Computed values

r2SCAN+rVV10 predicts that ZnSbBr4 in P-42c has a density of 4.49 g/cm³, an energy above competing phases of 49 meV/atom, a cohesive energy of 2.49 eV/atom and a states at Fermi level of 0.05 per eV per atom.
r²SCAN gives zinc sulfide (ZnS) in P3m1 a density of 4.13 g/cm³, an energy above competing phases of -599 meV/atom and a cohesive energy of 3.19 eV/atom. In experiments on ZnS (phase not stated), the density is 4.08 g/cm³ (CVD). In experiments on ZnS (zinc blende, F-43m), the cohesive energy is 609 kJ/mol.